DFT results

## VSn2S5Se (P3m1), on the lattice of ZrSn2S5Se
BEEF-vdW results
remark: doubtful: it relaxed to a cell whose proportions differ from the given one's by over 8%
magnetic moment: 0.11 μB/atom

## BaAg2P2 (I4/mmm)
DFT-r2SCAN results
volume: 21.4 Å³/atom

## Ni2CuIn (P4/mmm)
vdW-DF2 results
density of states within about 0.4 eV of the Fermi level: 0.596 states/eV per atom

## ordered Sc0.25In0.5Al0.25N (Cmmm)
optB88-vdW results
remark: doubtful
electron effective mass: 0.15 m_e